Compound  Case  Method  Remark  Result
aqueous complex formation ([Cu(H$_{2}$O)$_{6}$]^2+ + C$_{6}$H$_{4}$O$_{2}$^2- = [Cu(C$_{6}$H$_{4}$O$_{2}$)(H$_{2}$O)$_{2}$] + 4 H$_{2}$O)  ligand, in any protonation state: catecholate  LC-ωPBE-D3(BJ)/SMD//B3LYP-D4 with no outer waters  the same calculation in ωB97M-V/SMD missed its lab check; the method's mean absolute error on like measurements is 8.8 log units; a ligand is largely a radical, so the oxidation state is only formal  decadic logarithm of the complexation constant at 25 °C 34.0
binding of the C$_{3}$H$_{6}$NO$_{2}$⁻ anion to [Co(H$_{2}$O)$_{6}$]²⁺ yielding [Co(C$_{3}$H$_{6}$NO$_{2}$)(H$_{2}$O)$_{4}$]⁺ + 2 H$_{2}$O in water  ligand, in any protonation state: β-alaninate  ωB97M-V/SMD//B3LYP-D4 with no outer waters  this method missed its lab check; the method's mean absolute error on like measurements is 8.1 log units  decadic logarithm of the complexation constant at 25 °C 12.7; standard Gibbs free energy of reaction at 25 °C -72.4 kJ mol⁻¹
formation of [Ru(NH$_{2}$OH)$_{3}$(H$_{2}$O)$_{3}$]³⁺ from [Ru(NH$_{2}$OH)$_{2}$(H$_{2}$O)$_{4}$]³⁺ and NH$_{2}$OH in water with loss of H$_{2}$O  ligand, in any protonation state: hydroxylamine  PBE0-D3(BJ)/SMD//B3LYP-D4 with no outer waters  the same calculation in ωB97M-V/SMD missed its lab check; the method's mean absolute error on like measurements is 8.8 log units  decadic logarithm of the complexation constant at 25 °C 9.2
the aqueous equilibrium [Cd(H2O)7]²⁺ + F⁻ ⇌ [CdF(H2O)5]⁺ + 2 H2O  -  ωB97M-V/SMD//B3LYP-D4 with no outer waters  this method missed its lab check; the method's mean absolute error on like measurements is 8.1 log units  decadic logarithm of the complexation constant at 25 °C 12.9; standard Gibbs free energy of reaction at 25 °C -73.8 kJ mol⁻¹